First-principles data

[LAK + Landauer transport] Ti-decorated (001) Σ5 twist GB in BCC Mo, substitutional at Mo site, 2.01 solute atoms/nm² (remark: the same calculation in r2SCAN missed its lab check on pure metals' clean boundaries; the solute hardly binds there; the solute's site lies off the boundary plane; may not be converged): change in specific resistance relative to the clean grain boundary = 0.080 fΩ m², area-normalized resistance = 1.27 fΩ m², mean electron reflectivity = 60.3 %, area-normalised Landauer conductance, G/A = 0.4751 ×10¹⁵ S/m²